crystal	symmetry	system	theory	remark	result
TmNa$_{2}$RbF$_{6}$	R3	magnesium substitutional on sodium, 3a (0, 0, 0.22)	r²SCAN with HSE06 band edges	further charges may be stable; 4f levels left out	(1+/0) thermodynamic transition level above the valence band edge 7.44 eV; (1+/0) thermodynamic transition level below the conduction band edge 1.08 eV
MgCdO2	R-3m	Al on Mg's site	r²SCAN with HSE06 band edges	-	(1+/0) thermodynamic transition level above the valence band edge 2.92 eV; (1+/0) thermodynamic transition level below the conduction band edge 0.02 eV
low quartz (silicon(IV) oxide)	-	vacancy on the oxygen sublattice paired with a hafnium substitutional on silicon	r²SCAN	at or just beyond a band edge in HSE06	(1-/2-) thermodynamic transition level above the valence band edge 7.05 eV
molybdic oxide (MoO$_{3}$)	Pna2$_{1}$	molybdenum self-interstitial	DD-RSH-CAM	-	(6+/5+) thermodynamic transition level above the valence band edge 2.73 eV; (6+/5+) thermodynamic transition level below the conduction band edge 1.17 eV
wurtzite zinc(II) sulfide	-	sulfur self-interstitial	HSE06	-	(2+/1+) thermodynamic transition level above the valence band edge 0.16 eV; (2+/1+) thermodynamic transition level below the conduction band edge 3.27 eV; (1+/0) thermodynamic transition level above the valence band edge 0.58 eV; (1+/0) thermodynamic transition level below the conduction band edge 2.86 eV; (0/2-) thermodynamic transition level above the valence band edge 3.18 eV; (0/2-) thermodynamic transition level below the conduction band edge 0.26 eV
ordered ZnTe$_{0.25}$Se$_{0.75}$	R3m	fluorine substitutional on tellurium	DD-RSH-CAM	-	(1+/1-) thermodynamic transition level above the valence band edge 1.37 eV; (1+/1-) thermodynamic transition level below the conduction band edge 0.63 eV
AlCd$_{2}$AgS$_{4}$	I-42m	magnesium substitutional on aluminum	r²SCAN with HSE06 band edges	further charges may be stable	(0/1-) thermodynamic transition level above the valence band edge 0.57 eV; (0/1-) thermodynamic transition level below the conduction band edge 1.90 eV
Sc$_{5}$YN$_{6}$	C2/m	oxygen substitutional on nitrogen, site multiplicity 4, Wyckoff letter i, coordinates 0.26, 0, 0.74	HSE06	further charges may be stable	(1+/0) thermodynamic transition level above the valence band edge 0.95 eV; (1+/0) thermodynamic transition level below the conduction band edge 0.00 eV
gallium orthovanadate (GaVO$_{4}$)	Cmcm	nitrogen substitutional on oxygen, on the 8g position, fractional coordinates 0.23, 0.98, 0.25	HSE06	further charges may be stable	(0/1-) thermodynamic transition level above the valence band edge 2.28 eV; (0/1-) thermodynamic transition level below the conduction band edge 2.48 eV
Ag$_{2}$BaO$_{2}$	I4$_{1}$/amd	carbon substitutional on oxygen	r²SCAN with HSE06 band edges	-	(3+/2+) thermodynamic transition level above the valence band edge 0.74 eV; (3+/2+) thermodynamic transition level below the conduction band edge 2.32 eV; (2+/1+) thermodynamic transition level above the valence band edge 1.10 eV; (2+/1+) thermodynamic transition level below the conduction band edge 1.96 eV; (1+/0) thermodynamic transition level above the valence band edge 1.54 eV; (1+/0) thermodynamic transition level below the conduction band edge 1.52 eV
GaAl2N3	Cc	interstitial N	r²SCAN with HSE06 band edges	further charges may be stable	(0/1-) thermodynamic transition level above the valence band edge 2.98 eV; (0/1-) thermodynamic transition level below the conduction band edge 1.58 eV
Rb$_{2}$Se$_{2}$	P-62m	antimony substitutional on selenium, 4h site at (1/3, 2/3, 0.2)	DD-RSH-CAM	-	(1+/0) thermodynamic transition level above the valence band edge 1.68 eV; (1+/0) thermodynamic transition level below the conduction band edge 1.55 eV; (0/1-) thermodynamic transition level above the valence band edge 2.46 eV; (0/1-) thermodynamic transition level below the conduction band edge 0.77 eV